{"formula": "Mo10Si5P", "sg": "C2", "xc": "r2SCAN+SOC", "near-Fermi-level density of states (DOS, window half-width ≈ 0.4 eV) [states/eV per atom]": 0.677}
{"formula": "Zn5CdO6", "sg": "Cm", "xc": "r²SCAN", "average electron effective mass [m0]": 0.16}
{"formula": "Ag2GeSTe2", "sg": "Cmc2_1", "xc": "GGA-PBEsol", "remark": "without LO-TO splitting", "ω_max(Γ) [cm^-1]": 306}
{"formula": "HfTaS2Se2", "sg": "Cm", "xc": "r2SCAN+D3(BJ)", "E_form [eV per atom]": -1.38}